Computed values

## PtAg in R-3m, #166, ε_biax = +0.5% in the (0001) plane
r²SCAN results
ε⊥ (normal to the (0001) plane): -0.470 %

## TaCo2 in Fd-3m, #227
PBEsol+DMFT results
largest screened d-shell local moment in the paramagnetic phase: 0.248 μ_B
largest unscreened (instantaneous) d-shell local moment: 1.478 μ_B
quasiparticle mass enhancement: 1.370

## TiMnIrPd in P42/mmc, #131
optB86b-vdW results
remark: doubtful: it includes the strain energy of another functional's geometry
ΔEf: -0.49 eV per atom

## LaHgPb in P63mc
GGA-PBEsol results
average volume per atom: 27.9 Å^3/atom

## Sc2YS in R-3m
GGA-PBEsol results
remark: without LO-TO splitting
highest-frequency Γ mode without LO–TO splitting: 341 cm^-1

## Ca3Ta2O3Se4 in P63, #173
HSE results
ΔEf: -2.09 eV per atom

## AgCu3Al6 in P3m1, #156
GGA-PBEsol results
N(E) within ~0.2 eV of EF: 0.263 states/eV per atom

## BaNiCl6 in R-3m, #166, external pressure of 4 GPa
BEEF-vdW results
average volume per atom: 22.9 Å^3/atom